First-principles data

DFT-HSE06 gives Sc5PS4 (Immm, No. 71) a DOS near E_F (about ±0.2 eV) of 0.390 states/eV per atom.

r2SCAN+rVV10 gives the (11-20) face of VGaO2 (R-3m, No. 166) (8.3 Å thick layer) a DOS near E_F (about ±0.2 eV) of 0.285 states/eV per atom.

DFT-r2SCAN predicts that the (010) face of PdZn5 (Amm2, No. 38) (7.0 Å thick layer) has a DOS near E_F (about ±0.2 eV) of 0.314 states/eV per atom.

DFT-r2SCAN predicts that the (100) surface of ZrTiN (Pmn21) (6.3 Å film) has a DOS near E_F (about ±0.2 eV) of 0.919 states/eV per atom.

DFT-PBEsol gives a slab cut parallel to the (001) plane of MgZrSb (about 7 Å thick, orientation given in the ordered crystal's axes, with zinc in place of the outermost magnesium) a DOS near E_F (about ±0.2 eV) of 0.480 states/eV per atom.

DFT-r2SCAN gives the (100) surface of LaFeSn3 (I4mm) (7.0 Å film) a DOS near E_F (about ±0.2 eV) of 0.507 states/eV per atom, an electron spin polarization in an energy window around E_F of -43.50 % and a largest atomic spin magnetic moment of 2.750 μ_B.

DFT-HSE06 predicts that Co4NiAl5 (P4/mmm, No. 123) has a DOS near E_F (about ±0.2 eV) of 0.282 states/eV per atom.

r2SCAN+SOC gives the (110) surface of ZrPtIn (F-43m) (6.7 Å film) a DOS near E_F (about ±0.2 eV) of 1.205 states/eV per atom.

DFT-r2SCAN gives a slab cut parallel to the (10-10) plane of Zr6PdSe2 (about 13 Å thick, orientation given in the ordered crystal's axes, with titanium in place of the outermost zirconium) a DOS near E_F (about ±0.2 eV) of 0.648 states/eV per atom, an electron spin polarization in an energy window around E_F of 11.48 % and a largest atomic spin magnetic moment of 1.177 μ_B.

DFT-PBEsol gives the (10-10) face of PtPd2Te6 (R-3, No. 148) (8.1 Å thick layer) a DOS near E_F (about ±0.2 eV) of 0.558 states/eV per atom.

r2SCAN+rVV10 gives ZrW2MoN2 (P4mm) a DOS near E_F (about ±0.2 eV) of 0.624 states/eV per atom.

DFT-HSE06 gives the (311) surface of L12 Ni3Fe (Pm-3m) (4.2 Å film) (remark: doubtful: the run may have ended in a false, metastable or unconverged electronic or spin state) a DOS near E_F (about ±0.2 eV) of 0.271 states/eV per atom, an electron spin polarization in an energy window around E_F of -7.93 % and a largest atomic spin magnetic moment of 3.495 μ_B.

rMS-RPBEl predicts that the (0001) face of Mg2RuIn (P63/mmc, No. 194) (12.5 Å thick layer) has a DOS near E_F (about ±0.2 eV) of 0.710 states/eV per atom.

BEEF-vdW predicts that the (110) face of TiMn2Sb (Fm-3m, No. 225) (8.5 Å thick layer) (remark: doubtful) has a DOS near E_F (about ±0.2 eV) of 0.766 states/eV per atom, an electron spin polarization in an energy window around E_F of -39.38 % and a largest atomic spin magnetic moment of 2.301 μ_B.

DFT-PBEsol predicts that Ta3W4 (I4/mmm, No. 139) has a DOS near E_F (about ±0.2 eV) of 0.515 states/eV per atom, a VRH shear modulus G of 121.5 GPa, a Hill-averaged Young's modulus of 316.7 GPa, an elastic constant C11 of 456.3 GPa, an elastic constant C12 of 185.1 GPa and an elastic constant C13 of 182.5 GPa.

DFT-PBEsol predicts that the (010) surface of Y6Bi5Te (C2/m) (13.2 Å film) has a DOS near E_F (about ±0.2 eV) of 0.397 states/eV per atom.

DFT-r2SCAN gives the (11-20) face of BaHfP2 (R-3m, No. 166) (5.8 Å thick layer) a DOS near E_F (about ±0.2 eV) of 0.408 states/eV per atom.

rVV10 predicts that GeSbTe3 (P21/m, No. 11) (remark: doubtful) has a DOS near E_F (about ±0.2 eV) of 0.636 states/eV per atom.

DFT-r2SCAN predicts that the (111) surface of YbPb3 (Pm-3m) (5.6 Å film) (remark: doubtful) has a DOS near E_F (about ±0.2 eV) of 0.848 states/eV per atom.

DFT-HSE06 predicts that the (100) face of Fe7Si (I4/mmm, No. 139) (7.9 Å thick layer) has a DOS near E_F (about ±0.2 eV) of 0.349 states/eV per atom, an electron spin polarization in an energy window around E_F of -18.20 % and a largest atomic spin magnetic moment of 3.068 μ_B.

r2SCAN+rVV10 gives the (100) face of Ru4Rh5 (I4/mmm, No. 139) (8.0 Å thick layer) a DOS near E_F (about ±0.2 eV) of 1.211 states/eV per atom.

HSE12s+SOC predicts that the (100) face of CaPdPtGe2 (I-4m2, No. 119) (6.4 Å thick layer) has a DOS near E_F (about ±0.2 eV) of 0.293 states/eV per atom.

r2SCAN+D3(BJ) gives Ti2V4W3 (P-3m1, No. 164) a DOS near E_F (about ±0.2 eV) of 1.418 states/eV per atom.

r2SCAN+rVV10+SOC gives the (001) surface of NbCoGe (Pnma) (14.2 Å film) a DOS near E_F (about ±0.2 eV) of 0.737 states/eV per atom.

TM gives the (010) surface of TaV2N (C2/m) (8.7 Å film) a DOS near E_F (about ±0.2 eV) of 0.755 states/eV per atom.

DFT (LDA) gives the (101) face of Sc2FeAl4Ge2 (I4/mmm, No. 139) (7.8 Å thick layer) a DOS near E_F (about ±0.2 eV) of 0.622 states/eV per atom.

DFT-r2SCAN gives the (10-10) surface of Ti6MnP2 (P-62m) (17.6 Å film) (remark: doubtful) a DOS near E_F (about ±0.2 eV) of 0.731 states/eV per atom, an electron spin polarization in an energy window around E_F of 5.49 % and a largest atomic spin magnetic moment of 1.696 μ_B.

DFT-PBEsol gives the (010) face of TiWB2 (Pmc21, No. 26) (13.4 Å thick layer) a DOS near E_F (about ±0.2 eV) of 0.388 states/eV per atom.

DFT-r2SCAN gives the (010) face of TaRh6Pt5 (Cmmm, No. 65) (5.8 Å thick layer) a DOS near E_F (about ±0.2 eV) of 1.387 states/eV per atom.

mBEEF gives a slab cut parallel to the (001) plane of HfCoAl2 (~13 Å thick, indexed on the ordered crystal's axes) a DOS near E_F (about ±0.2 eV) of 0.412 states/eV per atom.

DFT-HSE06 gives the (110) face of Ti2NiAu (P4mm, No. 99) (4.5 Å thick layer) a DOS near E_F (about ±0.2 eV) of 0.439 states/eV per atom.

DFT-HSE06 predicts that a (010) film of Hf2CuGe (about 8 Å thick (on the ordered crystal's own axes)) has a DOS near E_F (about ±0.2 eV) of 0.481 states/eV per atom.